DFT results

PBEsol+DMFT predicts that Cr3FeCo4 (I4/mmm, #139) has a largest lasting moment of a d shell in the paramagnet of 0.826 μB, a largest instantaneous moment of a d shell of 2.041 μB and a mass enhancement of the quasiparticles of 1.629.
PBEsol+DMFT gives Co2Rh3Al4 (Pmmm, #47) a largest lasting moment of a d shell in the paramagnet of 1.802 μB and a largest instantaneous moment of a d shell of 1.986 μB.
PBEsol+DMFT gives TiRh3B (Pm-3m, #221) a largest lasting moment of a d shell in the paramagnet of 0.082 μB, a largest instantaneous moment of a d shell of 1.529 μB and a mass enhancement of the quasiparticles of 1.171.
PBEsol+DMFT gives Fe3Co2 (P-3m1, #164) (biaxially strained by -4.5% in the (0001) plane) a largest lasting moment of a d shell in the paramagnet of 2.235 μB and a largest instantaneous moment of a d shell of 2.556 μB.
PBEsol+DMFT predicts that PbCuPt2O6 (Cmmm, #65) has a largest lasting moment of a d shell in the paramagnet of 0.840 μB and a largest instantaneous moment of a d shell of 0.956 μB.
PBEsol+DMFT gives Cu2MnAlO4 (P-3m1, #164) a largest lasting moment of a d shell in the paramagnet of 3.885 μB and a largest instantaneous moment of a d shell of 3.969 μB.
PBEsol+DMFT gives HfFe6Ir (P4/mmm, #123) a largest lasting moment of a d shell in the paramagnet of 2.119 μB and a largest instantaneous moment of a d shell of 2.534 μB.
PBEsol+DMFT predicts that Sc3RuGa2Zn3 (P-62m, #189) has a largest lasting moment of a d shell in the paramagnet of 0.111 μB, a largest instantaneous moment of a d shell of 1.394 μB and a mass enhancement of the quasiparticles of 1.031.
PBEsol+DMFT predicts that NbPdSi (Pnma, #62) (+1% [100] uniaxial strain) has a largest lasting moment of a d shell in the paramagnet of 0.109 μB, a largest instantaneous moment of a d shell of 1.741 μB and a mass enhancement of the quasiparticles of 1.102.
PBEsol+DMFT predicts that ScMnSi (Pnma, #62) (fixed ScMnGe cell) has a largest lasting moment of a d shell in the paramagnet of 2.192 μB and a largest instantaneous moment of a d shell of 2.803 μB.
PBEsol+DMFT predicts that Mg2CrN3 (C2/c, #15) has a largest lasting moment of a d shell in the paramagnet of 1.022 μB, a largest instantaneous moment of a d shell of 1.925 μB and a mass enhancement of the quasiparticles of 3.336.
PBEsol+DMFT gives BaCuSO (Pmmm) (-0.75% uniaxial strain along [001]) a largest lasting moment of a d shell in the paramagnet of 0.006 μB, a largest instantaneous moment of a d shell of 0.368 μB and a mass enhancement of the quasiparticles of 1.002.
PBEsol+DMFT predicts that Ag2NiGeSe4 (Pmn21) has a largest lasting moment of a d shell in the paramagnet of 0.447 μB, a largest instantaneous moment of a d shell of 1.044 μB and a mass enhancement of the quasiparticles of 1.600.
PBEsol+DMFT predicts that Sc3CoPt2 (P4/mmm, #123) (under biaxial strain of +1.5% in the (001) plane, other dimensions fixed) has a largest lasting moment of a d shell in the paramagnet of 0.547 μB, a largest instantaneous moment of a d shell of 1.533 μB and a mass enhancement of the quasiparticles of 1.547.
PBEsol+DMFT predicts that ZrCr6Ge6 (P6/mmm, #191) has a largest lasting moment of a d shell in the paramagnet of 0.438 μB, a largest instantaneous moment of a d shell of 1.983 μB and a mass enhancement of the quasiparticles of 1.413.
PBEsol+DMFT gives InCr4NiSe8 (F-43m, #216) (+2.25% [001] uniaxial strain) a largest lasting moment of a d shell in the paramagnet of 3.255 μB and a largest instantaneous moment of a d shell of 3.469 μB.